1. Hf$_{2}$TiN$_{2}$ (space group R$\bar{3}$m), +2.25% shear strain between [0001] and [1-100]: HSE06 energy relative to the unstrained cell 2.846 meV/atom, shear stress 3.079 GPa
2. SiSSe (space group Ima2): r2SCAN+D3(BJ) computed smallest direct gap 2.855 eV
3. MgCdZnO$_{3}$ (space group P3m1), -1.5% uniaxial strain along [1-100]: PBEsol volume 13.1 Å³ per atom
4. HgZn$_{3}$S$_{2}$Te$_{2}$ (space group R3m): optB86b-vdW (remark: doubtful: it includes the strain energy of another functional's geometry) formation energy -0.46 eV per atom